Calculated properties

substitutional Al on the Cu site at the metastable variant of the Σ5 (310)[001] symmetric tilt grain boundary in θ-CuAl2, 1 antisite/0.91 nm² | r2SCAN (remark: not checked against measurements) | energy change on moving the solute from a substitutional site in bulk CuAl2 to the most stable segregation site -0.26 eV